Simulation summary

| Compound | Space group | Case | Method | Remark | Result |
|---|---|---|---|---|---|
| C4H5NO4Se | P-1, no. 2 | +2.4% axial strain in the [010] direction | rVV10 | doubtful: a label or description may not fit the structure that was computed | energy relative to the unstrained cell 0.144 meV/atom; uniaxial stress, positive in tension 0.192 GPa |
| W4Ta3Mo9 | Pm-3m | +2.4% biaxial strain in the (110) plane, other dimensions held | PET-OMAD-S (machine-learned potential) | - | energy relative to the unstrained cell 30.71 meV/atom; mean in-plane stress, positive in tension 12.35 GPa |
| tantalum diarsenide | C2/m, no. 12 | -3% axial strain in the [010] direction | GGA-PBEsol | - | energy relative to the unstrained cell 10.69 meV/atom; uniaxial stress, positive in tension -6.465 GPa |
| Ba2Bi2O7 | C2/m | -3.6% biaxial strain in the (010) plane | r²SCAN | - | energy relative to the unstrained cell 9.987 meV/atom; mean in-plane stress, positive in tension -1.991 GPa |
| Ir3Si | I4/mcm | +4.5% biaxial strain in the (001) plane, other dimensions held | PET-OMAD-S (machine-learned potential) | - | energy relative to the unstrained cell 101.3 meV/atom; mean in-plane stress, positive in tension 23.69 GPa |
| ordered Cd0.75Zn0.25S0.25Se0.75 | P3m1, no. 156 | +0.75% axial strain in the [1-100] direction | GGA-PBEsol | - | energy relative to the unstrained cell 0.158 meV/atom; uniaxial stress, positive in tension 0.330 GPa |
| Pd6TiSc | P4/mmm, no. 123 | +2% biaxial strain in (001), no Poisson relaxation | r²SCAN | - | energy relative to the unstrained cell 13.17 meV/atom; mean in-plane stress, positive in tension 6.810 GPa |
| PdCs2F3Br | Amm2, no. 38 | -2.25% biaxial strain in (001), no Poisson relaxation | SevenNet-0+D3(BJ) (machine-learned potential) | - | energy relative to the unstrained cell 3.916 meV/atom; mean in-plane stress, positive in tension -1.096 GPa |
| PdNiPt5Si2 | I-4m2, no. 119 | biaxially strained by +1% in the (001) plane | PET-MAD-S 1.6 (machine-learned potential) | - | energy relative to the unstrained cell 2.607 meV/atom; mean in-plane stress, positive in tension 2.543 GPa |
| Al4NiPt2Ru | Cmmm, no. 65 | biaxially strained by -1% in the (010) plane | PET-OMat-S (machine-learned potential) | - | energy relative to the unstrained cell 1.300 meV/atom; mean in-plane stress, positive in tension -1.584 GPa |
| In2Ba3As2P2 | Cm, no. 8 | biaxially strained by -1.5% in the (001) plane | SOGGA | - | energy relative to the unstrained cell 3.488 meV/atom; mean in-plane stress, positive in tension -1.250 GPa |
| SnSSe | P63mc, no. 186 | biaxially strained by +1% in the (0001) plane | r2SCAN+D3(BJ) | - | energy relative to the unstrained cell 2.130 meV/atom; mean in-plane stress, positive in tension 1.405 GPa |